Computed values

crystal  space group  theory  result
Ce2PbH2  I4/mmm, #139  DFT-r2SCAN  Ce spin moment magnitude (with SOC) 0.93 μB
SnScCa  P4/nmm  DFT-r2SCAN  Sc spin moment magnitude (with SOC) 0.51 μB; total spin magnetization with SOC 1.00 μB per formula unit
UCs$_2$Br$_5$Cl  I4mm  r²SCAN+U  U spin moment magnitude (with SOC) 1.78 μB; total spin magnetization with SOC 1.90 μB per formula unit
MnAg$_2$TlBr$_6$  R3  r²SCAN+U+rVV10  Mn spin moment magnitude (with SOC) 4.55 μB